DFT results

With RPBE//r2SCAN+rVV10, we obtain for the etch step (*O)SiF3 + HCl(g) + NH3(g) → *OH + NH3(g) + SiClF3(g) (HCl breaking the last Si-O back bond, with NH3 as the proton's relay; once the site has reacted with 2 HF) on (101) surface of α-cristobalite SiO<sub>2</sub> with a single-silanol density of 4.9 nm⁻² (1.63 nm² slab model) (remark: not checked against measurements; a better way to the gas may need less) a desorption energy of both gaseous products of 0.15 eV.